{"compound": "rhombohedral Fe2Co2Ni", "space_group": "R3m, no. 160", "system": "(0001)-plane biaxial strain: -1.2%", "method": "EAM (force field)", "strain energy per atom [meV/atom]": 3.382, "mean in-plane normal stress in the tension-positive convention [GPa]": -4.231}
{"compound": "rhombohedral ordered Cd0.8Zn0.2S", "space_group": "R3m, no. 160", "system": "+2.4% biaxial (0001) strain at constant perpendicular cell length", "method": "Stillinger-Weber (force field)", "strain energy per atom [meV/atom]": 13.82, "mean in-plane normal stress in the tension-positive convention [GPa]": 3.732}
{"compound": "rhombohedral Sr2PtAl", "space_group": "R3m, no. 160", "system": "(0001)-plane biaxial strain: +2.4%", "method": "PET-OMat-S (machine-learned potential)", "strain energy per atom [meV/atom]": 12.02, "mean in-plane normal stress in the tension-positive convention [GPa]": 1.763}
{"compound": "triclinic C4H20Cl6Ir2O6", "space_group": "P-1, no. 2", "system": "(001)-plane biaxial strain: -0.8%", "method": "SevenNet-0+D3(BJ) (machine-learned potential)", "strain energy per atom [meV/atom]": 0.120, "mean in-plane normal stress in the tension-positive convention [GPa]": -0.227}
{"compound": "Ti2N2S", "space_group": "Cmc21", "system": "+1% uniaxial strain along [001]", "method": "SevenNet-l3i5 (machine-learned potential)", "strain energy per atom [meV/atom]": 0.307, "σ (uniaxial, tension positive) [GPa]": 0.533}
{"compound": "AgHg2GaTe4", "space_group": "I-42m", "system": "-2.25% biaxial strain in the (001) plane", "method": "PBEsol+D3(BJ)", "strain energy per atom [meV/atom]": 5.199, "mean in-plane normal stress in the tension-positive convention [GPa]": -1.140}
{"compound": "orthorhombic Mn3Sn2", "space_group": "Pnma, no. 62", "system": "(001)-plane biaxial strain: -1.5%", "method": "PET-OMat-S (machine-learned potential)", "strain energy per atom [meV/atom]": 3.094, "mean in-plane normal stress in the tension-positive convention [GPa]": -1.917}
{"compound": "CdHg2ZnTe4", "space_group": "I-4", "system": "+1.6% biaxial strain in the (001) plane, other dimensions held", "method": "r2SCAN meta-GGA", "strain energy per atom [meV/atom]": 4.457, "mean in-plane normal stress in the tension-positive convention [GPa]": 1.357}
{"compound": "monoclinic HfSn4S8Se2", "space_group": "C2/m, no. 12", "system": "(001)-plane biaxial strain: +1.5%", "method": "r2SCAN+D3(BJ)", "strain energy per atom [meV/atom]": 2.487, "mean in-plane normal stress in the tension-positive convention [GPa]": 1.130}
{"compound": "monoclinic Y5ScNi2Zn4", "space_group": "C2/m, no. 12", "system": "+3% biaxial (001) strain at constant perpendicular cell length", "method": "PET-OMAD-S (machine-learned potential)", "strain energy per atom [meV/atom]": 16.96, "mean in-plane normal stress in the tension-positive convention [GPa]": 4.233}
{"compound": "orthorhombic V5Ir", "space_group": "Cmmm, no. 65", "system": "(100)-plane biaxial strain: -1.5%", "method": "r2SCAN meta-GGA", "remark": "doubtful", "strain energy per atom [meV/atom]": 6.816}
{"compound": "orthorhombic UCo2Ni2Sn", "space_group": "Imm2, no. 44", "system": "(100)-plane biaxial strain: +3.6%", "method": "PET-OMat-S (machine-learned potential)", "strain energy per atom [meV/atom]": 24.62, "mean in-plane normal stress in the tension-positive convention [GPa]": 7.428}
{"compound": "ilmenite-type MnGeO3", "space_group": "R-3", "system": "-0.5% biaxial strain in the (0001) plane", "method": "SevenNet-0 (machine-learned potential)", "strain energy per atom [meV/atom]": 0.584, "mean in-plane normal stress in the tension-positive convention [GPa]": -1.702}
{"compound": "monoclinic GeSi5", "space_group": "P2/c, no. 13", "system": "(001)-plane biaxial strain: +1%", "method": "MACE-MPA-0 (machine-learned potential)", "strain energy per atom [meV/atom]": 1.596, "mean in-plane normal stress in the tension-positive convention [GPa]": 1.222}
{"compound": "rhombohedral Ga5Al2As5Sb2", "space_group": "R3m, no. 160", "system": "+4.5% strain along [0001], no Poisson relaxation", "method": "PET-OMAD-S+D3(BJ) (machine-learned potential)", "strain energy per atom [meV/atom]": 17.96, "σ (uniaxial, tension positive) [GPa]": 5.210}
{"compound": "orthorhombic MnFe3Co3", "space_group": "Fmm2, no. 42", "system": "uniaxial strain ε = -1.2% along [010]", "method": "MACE-MPA-0 (machine-learned potential)", "strain energy per atom [meV/atom]": 1.067, "σ (uniaxial, tension positive) [GPa]": -2.397}